Computed values

At the PBE level, a (0001) film of TaCo3 (about 10 Å thick) shows a density of electronic states g(E) within roughly 0.2 eV on either side of the Fermi level of 0.846 states/eV per atom, a spin polarization near the Fermi level of -63.03 % and a largest atomic spin magnetic moment of 1.086 μ_B.